First-principles data

Calculations on La2ZnHfO6 (R-3) with r2SCAN yield an E_f of -3.31 eV atom⁻¹.

With MACE-MPA-0 (machine-learned potential), we obtain for rhombohedral CaCd2ZnSe4 (R3m) an E_f of -0.90 eV atom⁻¹.

Calculations on orthorhombic AgSn (Pmma) with PET-OMAD-S (machine-learned potential) yield an E_f of 0.04 eV atom⁻¹.

Calculations on monoclinic BeCd2Te3 (Cc) with LDA (remark: doubtful: it includes the strain energy of another functional's geometry) yield an E_f of -0.34 eV atom⁻¹.